Simulation summary

## zinc-blende GaSb in F-43m, Na on Ga's site, charge -2, Na relaxed off the site, like an interstitial beside a vacancy
PBEsol results
remark: from a small supercell, whose images affect the defect strongly; the host's gap nearly or wholly closes in this functional
on-site force constant of Na (softest direction): 2.8 eV/Å²
on-site force constant of Na (intermediate direction): 4.2 eV/Å²
on-site force constant of Na (stiffest direction): 4.2 eV/Å²